Q: What does PBEsol+SOC give for the (100) face of tetragonal CeIr<sub>2</sub>Sn<sub>2</sub> [P4/nmm, no. 129] (6.6-Å-thick slab) (remark: doubtful)?
A: The γ<sub>surf</sub> is 1.33 J/m².

Task: estimate the HSE06 result for the (11-20) surface of CsPtF6 [R-3m] (4.0 Å film) (remark: doubtful: it includes the strain energy of another functional's geometry).
Answer: γ<sub>surf</sub> 0.04 J/m²

Task: estimate the LDA result for the (11-20) surface of Y2TeS [P63/mmc] (8.0 Å film) (remark: doubtful: it includes the strain energy of another functional's geometry).
Answer: γ<sub>surf</sub> 1.20 J/m²

Q: What does LDA give for the (100) face of triclinic RbICl [P-1, no. 2] (9.1-Å-thick slab) (remark: doubtful: it includes the strain energy of another functional's geometry)?
A: The γ<sub>surf</sub> is 0.20 J/m².

Task: estimate the r2SCAN+SOC result for the (101) face of tetragonal Nb<sub>5</sub>Mo<sub>4</sub>Ru [P4/mmm, no. 123] (12.5-Å-thick slab) (remark: doubtful: it includes the strain energy of another functional's geometry).
Answer: γ<sub>surf</sub> 3.12 J/m²

Task: estimate the GGA-PBEsol result for the (100) surface of Sr2RuCuO6 [I4/m] (5.2 Å film).
Answer: γ<sub>surf</sub> 0.64 J/m²

Q: What does BEEF-vdW give for the (100) face of tetragonal MgPt<sub>5</sub>Pd<sub>2</sub> [I4/mmm, no. 139] (3.9-Å-thick slab) (remark: doubtful: it includes the strain energy of another functional's geometry)?
A: The γ<sub>surf</sub> is 1.75 J/m².

Q: What does SOGGA give for the (010) face of monoclinic Cd<sub>2</sub>Hg<sub>2</sub>ZnS<sub>5</sub> [Cm, no. 8] (6.1-Å-thick slab) (remark: doubtful: it includes the strain energy of another functional's geometry)?
A: The γ<sub>surf</sub> is 0.38 J/m².

Q: What does GGA-PBEsol give for the (100) face of tetragonal Cs<sub>2</sub>PdHgCl<sub>6</sub> [I4/mmm, no. 139] (14.8-Å-thick slab)?
A: The γ<sub>surf</sub> is 0.17 J/m².

Experiment gives Pd (fcc, Fm-3m) a mean surface energy of 2.1 J/m².
Q: What does r²SCAN give for the (0001) face of rhombohedral Pd (palladium) [R-3m, no. 166] (4.5-Å-thick slab)?
A: The γ<sub>surf</sub> is 1.49 J/m².

Q: What does HSE06 give for the (100) face of orthorhombic NaCaClBr<sub>2</sub> [Cmcm, no. 63] (4.1-Å-thick slab)?
A: The γ<sub>surf</sub> is 0.20 J/m².

Task: estimate the r²SCAN result for the (11-20) face of trigonal HfZr<sub>3</sub>Sb<sub>2</sub>P<sub>2</sub> [P3m1, no. 156] (7.6-Å-thick slab).
Answer: γ<sub>surf</sub> 1.59 J/m²